| formula | case | method | remark | orientationally averaged static dielectric constant | out-of-plane static dielectric constant | ε_s along a | static relative permittivity along the b axis | c-axis static dielectric constant |
|---|---|---|---|---|---|---|---|---|
| rutile TiO2 with 2 Al_Ti and 1 V_O per 16-f.u. cell | lowest arrangement found, (101) film at 0% biaxial strain, space group Fmm2, the ideal rutile cell's axes, single domain at 0 K and fixed strain | r²SCAN+rVV10 with PBEsol's Born charges and ε∞ | this method missed its lab check; a very soft mode makes the permittivity uncertain normal to the film; functionals give different space groups; for one orientation of the dopants; the cell is polar, so this may be a frozen ferroelectric's response; undoped rutile TiO2 comes out much too soft | 373 | 680 | 95.4 | 95.4 | 930 |